First-principles data

α-quartz GeO2 (#152), substitutional F on the O site adjacent to a H interstitial defect (F_O–H_i), charge 0, C1 symmetry, atom: the defect's H, with 1 Ge as neighbours by r²SCAN => maximum eigenvalue of the atom's 3×3 on-site Hessian block (all other atoms frozen) 20.1 eV/Å², self-force constant along the middle principal axis with the rest of the lattice frozen 3.26 eV/Å², minimum principal value of the onsite force-constant tensor Φii (all other atoms clamped) 1.55 eV/Å², harmonic zero-point energy difference (H minus D) 70 meV
Mo3Si (#223), solute Ge atoms, chemical potentials bounded by the elemental phases or spontaneous vacancy formation, competing compounds not considered by r²SCAN (remark: this method missed its lab check; this route is in doubt) => equilibrium activation energy Q for diffusion via Mo vacancies in the Mo-rich limit, measured from its lowest-energy site 6.68 eV, equilibrium activation energy for diffusion by the Mo vacancy mechanism, relative to its most stable site (Si-rich limit) 4.47 eV
monoclinic HfO2 (#14), substitutional Ba on the Hf site adjacent to substitutional Ta on the Hf site (Ba_Hf–Ta_Hf), in the q = -1 charge state by r²SCAN => Bader effective charge of an individual O atom at a distance of 1.3 Å from the defect center -1.24 e, Bader effective charge of an individual O atom at a distance of 1.5 Å from the defect center -1.22 e, Bader effective charge of an individual O atom at a distance of 2.4 Å from the defect center -1.26 e, Bader effective charge of an individual O atom at a distance of 2.6 Å from the defect center -1.35 e, Bader effective charge of an individual O atom at a distance of 2.9 Å from the defect center -1.27 e, Bader effective charge of an individual O atom at a distance of 3.0 Å from the defect center -1.33 e
a-InZnO (In:Zn = 5:1), In atom (bonded to 6 O; 3.76 Å from the defect) at an O vacancy holding one H (charge -1; as H on metal; the missing O was bonded to 4 In; nearest metals In at 2.0 Å, In at 2.2 Å, In at 2.3 Å, In at 2.4 Å and Zn at 3.3 Å) by HSE06 on r²SCAN geometries (remark: such values missed their lab check, which had only other elements; a learned potential made the glass; it may ionize in a larger cell; metals trap two of the electrons, and in HSE06 such forms are almost never as stable as charge +1) => ¹¹⁵In NQCC (C_Q) 175 MHz
alpha-Al2O3 (#167), substitutional Tc on the Al site (Tc_Al), defect charge -1, electron spin 1/2, point symmetry ~C3 by r²SCAN on HSE06 geometries => total net spin on aluminum atoms 0.02 electrons, total net spin on oxygen atoms 0.17 electrons, total net spin on technetium atoms 0.82 electrons
a-InZnO (In:Zn = 1:5), O atom (bonded to 4 Zn at 1.95 to 2.06 Å), pristine, quenched model 5 by r²SCAN (remark: such values missed their lab check; a learned potential made the glass) => C_Q(¹⁷O) -2.92 MHz, EFG asymmetry parameter η 0.74
β-Ga2O3 (C2/m), C on O's site next to a vacancy of O, charge -1, spin 1/2, on the O site with 3 Ga at a mean 1.91 Å and the O site with 4 Ga at a mean 2.01 Å, about Cs symmetry, nucleus: O with 3 Ga at 1.83 to 1.93 Å, 1.86 Å from the atom with the most spin, mean of 2 alike by DD-PBE0 on HSE06 geometries (remark: this charge is never the stable one) => ¹⁷O Fermi contact term -56.1 MHz, axial component of the ¹⁷O hyperfine tensor, (A∥ − A_iso)/2 -10.9 MHz, oxygen-17 quadrupole coupling constant (QCC) 6.67 MHz, atomic spin population (Voronoi partitioning) 0.067 electrons
bare Rh(111) slab, Cl atom (bonded to Ta, and to Rh of the surface; one of 2 alike) of intact adsorbed TaCl5, coverage 1.01 × 10¹⁴ cm⁻² by r²SCAN ΔSCF on r²SCAN+rVV10 geometries (remark: not checked against measurements) => ΔEB(Cl 2p3/2) + Φ(adsorbate-free surface), relative to the average over 5 Cl bonded to Ta in gaseous TaCl5 -2.04 eV, initial-state part of the Cl 2p3/2 shift (relative to Cl bonded to Ta in gaseous TaCl5, a mean over 5 such atoms, after adding the adsorbate-free surface's work function) 0.53 eV, final-state (screening) part of the Cl 2p3/2 shift (relative to Cl bonded to Ta in gaseous TaCl5, a mean over 5 such atoms, after adding the adsorbate-free surface's work function) -2.57 eV
NH2/H-terminated GaN(10-10) (one NH2 per surface Ga, one H per surface N), etch step *Ga + *NH + HF(g) + NH3(g) → *Ga-F + *NH-H + NH3(g) (HF splitting its H-F bond over Ga and NH, with NH3 as the proton's relay), 0.99 nm² surface cell by HSE06-D3(BJ)//r²SCAN+rVV10 (remark: not checked against measurements; a barrierless path may exist; a higher saddle may lie on the way; other bonds change too; the saddle covers only a later part of the step) => energy barrier measured from an intermediate state 0.62 eV, transition-state energy relative to the separated reactants -0.58 eV, ΔE_overall (maximum of later-state minus earlier-state energy, incl. desorption) 1.39 eV
reaction of H3O⁺(aq) with the InSb model cluster InCl2(H2O)-SbH2 that hydrolyzes the In–Sb bond, hydrolysis reaction, 3 additional explicit waters, etchant concentration 1 mol/L by r²SCAN-D4/SMD//B3LYP-D4 (remark: this method missed its lab check; the metal has fewer neighbors than in many solids, so may react far more easily than its film; the metal may hold too few waters; ωB97M-V's barriers on metals are below measured ones) => log10 of the pseudo-first-order Eyring rate constant per bond in s⁻¹ at 25 °C and 1 mol/L etchant -4.2
a-InGaO (In:Ga = 2:1), O atom (neighbours Ga at 1.88 Å (which has 5 O), In at 2.03 Å (4 O), In at 2.28 Å (6 O), In at 2.31 Å (6 O); 3.87 Å from the defect) at an O vacancy (charge +2; the missing O was bonded to 2 In and 1 Ga; nearest metals Ga at 2.0 Å, In at 2.0 Å, In at 2.5 Å, In at 3.4 Å and In at 3.4 Å), 1 eV broadening applied, energy calibrant: measured ZnO peak by r²SCAN with a full core hole (remark: not checked against measurements; a learned potential made the glass) => absolute height of the 1st of 4 peaks in the oxygen K-edge absorption spectrum 0.78 Mb, O K-edge absorption cross section at the 2nd of 4 peaks 0.73 Mb, O K-edge XANES peak cross-section (peak 3 of 4) 0.93 Mb, O K-edge absorption cross section at the 4th of 4 peaks 0.64 Mb
gaseous MoO2Cl2(OMe2), name: dichloro(dimethyl ether)dioxomolybdenum by G0W0@ωB97X-D3(BJ)//ωB97X-D3(BJ) (remark: not checked against measurements) => binding energy of occupied level 13 counted down from the HOMO, degenerate levels counted once 14.7 eV, binding energy of occupied level 14 counted down from the HOMO, degenerate levels counted once 15.0 eV, binding energy of occupied level 15 counted down from the HOMO, degenerate levels counted once 17.2 eV, binding energy of occupied level 16 counted down from the HOMO, degenerate levels counted once 17.3 eV, binding energy of occupied level 17 counted down from the HOMO, degenerate levels counted once 17.6 eV, binding energy of occupied level 18 counted down from the HOMO, degenerate levels counted once 22.3 eV